[PBE] (001) cobalt antimony sulfide surface [No. 198], 11.7 Å slab: surface energy = 0.84 J/m²
[PBEsol+U+D3] (0001) AgCu3O2 surface [No. 166], 9.2 Å slab: electron affinity = 4.47 eV
[PBE] W3Mo2 [C2/m], (100) surface, 19.5 Å film: work function = 4.32 eV
[PET-OMat-S+D3(BJ) (machine-learned potential)] 3R-MoS2 [R3m], sheet, 2 layers: cleavage energy = 0.50 J/m²
[RPBE] Au [Fm-3m]: bulk modulus = 113 GPa [observed: bulk modulus 173.2 GPa (298 K, isothermal)]
[PBEsol] ZrSnO4 [No. 164], P substitutional on O (PO) (next to 3 Sn), substituted fraction x = 1/16: net spin moment of the cell = 1 μB, largest spin moment on one atom = 0.234 μB
[PET-OMAD-S (machine-learned potential)] Na2Cd3S4 [No. 215]: volume = 24.6 Å³ per atom
[PBE] HfSn, thin (11-20)-oriented layer, ≈8 Å thick, Hf → Li substitution at the outermost Hf sites: density of states within about 0.2 eV of the Fermi level = 0.656 states/eV per atom
[MACE-MPA-0 (machine-learned potential)] ordered Zr0.25Hf0.75N [No. 12]: shear modulus (Hill average) = 129.4 GPa, Young's modulus (Hill average) = 335.1 GPa, highest zone-centre vibration of the computed cell = 471.1 cm⁻¹, Poisson's ratio (Hill average) = 0.294, longitudinal speed of sound in a polycrystal = 6.079 km/s, transverse speed of sound in a polycrystal = 3.283 km/s
[bond-order (force field)] Cd4Te3Se [P-43m]: volume = 32.3 Å³ per atom
[LDA] ordered In0.25Ga0.75Se [No. 156], Te substitutional on Se (TeSe) (site 4 of 4), substituted fraction x = 1/16 (remark: doubtful: it includes the strain energy of another functional's geometry): substitution energy = 0.53 eV
[vdW-DF2] (110) LiPS3 surface [No. 12], 22.5 Å slab (remark: doubtful: it includes the strain energy of another functional's geometry): surface energy = 0.25 J/m²
[r2SCAN] CuCrSe2 [R3m]: largest spin moment on one atom = 3.089 μB
[PBE+rVV10L] Si [Ia-3], (001) surface, 6.7 Å film, hydrogen-capped: electron affinity = 3.64 eV
[LAK] ordered Sc0.6In0.4N [No. 12], Pb substitutional on In (PbIn), substituted fraction x = 1/6 (remark: doubtful: it includes the strain energy of another functional's geometry): substitution energy = 3.03 eV
[PET-OMat-S (machine-learned potential)] Co2Al3 [No. 12]: bulk modulus = 105 GPa
[r2SCAN] TaNbN [No. 157], C substitutional on N (CN) (site 1 of 2), substituted fraction x = 1/9: substitution energy = 1.01 eV
[PBE] chalcopyrite CdSiAs2 [I-42d], Al substituting for Cd, 1 in 8: substitution energy = 0.36 eV
[HSE06@PBE] GaAl3P2As2 [Pm], neutral As-on-P antisite (next to 3 Al and 1 Ga), 32-atom cell: calculated widest gap near the Fermi level = 2.080 eV, calculated gap between filled and empty levels = 2.080 eV
[PBEsol+D3(BJ)] InGaAl2O6 [R3], neutral In-on-Ga antisite, 40-atom cell, from the pure elements (remark: doubtful: it includes the strain energy of another functional's geometry): formation energy = 0.78 eV
[rigid-ion Morse (force field)] ZrTiO4 [Pmn21], (100) surface, 5.8 Å film: surface energy = 0.63 J/m²
[PET-OMat-S (machine-learned potential)] antiperovskite Sc3InC: highest zone-centre vibration of the computed cell = 517.3 cm⁻¹
[TPSS] GaAl5P3As3 [No. 156], neutral P on the Ga site (PGa), 48-atom simulation cell, with respect to the elemental phases (remark: doubtful: it includes the strain energy of another functional's geometry): formation energy = 2.63 eV
[PBE] HfTa2NbC4 [No. 65], Zr substitutional on Ta (ZrTa), 25% Zr substitution: lattice constant a = 6.431 Å, lattice constant b = 9.087 Å, lattice constant c = 3.210 Å, mean distance from the doped site to its 6 nearest neighbours = 2.312 Å, change in volume per atom = 1.863 %